crystal; space group; case; functional; remark; result
amorphous SiO2 with 4.1 OH per nm²; -; "C atom (in a molecule with no bond to the surface; bonded to 3 H and Si; one of 3 alike) of intact adsorbed SiMe3F, coverage 0.69 per nm²"; r2SCAN on r2SCAN+rVV10 geometries; "one small patch, and a learned potential made the glass; the surface is metastable, as it has a lower form"; "ground-state QTAIM charge of C -0.78 e; Bader charge on C in the core-hole state, including the charge of the hole -1.44 e; gain in QTAIM electron population of the adsorbate due to the core hole (exaggerates the charge transfer) 0.05; range (max − min) of C 1s shifts over like atoms in the initial-state approximation 0.07 eV"
the gas-phase protolysis TiCpCl3 + HCOOH → Ti(HCOO)Cl3 + CpH; -; -; PBE0-D3(BJ)//ωB97X-D3(BJ); the same calculation in ωB97M-V missed its lab check on activation energies; activation enthalpy ΔH‡ at 298 K for the singlet pathway from isolated reactants 116.8 kJ mol⁻¹
ordered Hf₀.₅Zr₀.₅O₂; Pc; substitutional Mg on the Hf site neighboring substitutional W on the Hf site, polar orthorhombic phase, Hf and Zr in alternate (001) planes, charge -1, spin 1/2, about C1 symmetry, nucleus: Mg with 6 O at 2.07 to 2.26 Å, part of the defect, 3.64 Å from the atom with the most spin; PBEsol on HSE06 geometries; the isotropic part lacks core polarization; "²⁵Mg isotropic hyperfine coupling constant 0.01 MHz; ²⁵Mg axial hyperfine parameter b (A∥ = a + 2b) -0.09 MHz"
amorphous In-Zn oxide (In:Zn = 1:5); -; O atom (bonded to 3 In and 1 Zn at 2.05 to 2.29 Å), defect-free, quenched sample 5; r²SCAN; "such values missed their lab check; a learned potential made the glass"; "C_Q (e²qQ/h) of ¹⁷O 2.30 MHz; EFG asymmetry parameter η 0.81"